| Compound | Case | Theory | Remark | Thermodynamic threshold energy at 0 K [eV] |
|---|---|---|---|---|
| the gas-phase dissociative electron attachment e⁻ + Al(SiH3)2 → Al(SiH3) + SiH3⁻ | - | ωB97M-V//ωB97X-D3(BJ) | not checked against measurements | 0.10 |
| the gas-phase dissociative electron attachment e⁻ + Mn(iPr-amd) → Mn + iPr-amd⁻ | iPr-amd: N,N'-diisopropylacetamidinato | r2SCAN-D4//ωB97X-D3(BJ) | not checked against measurements | 1.36 |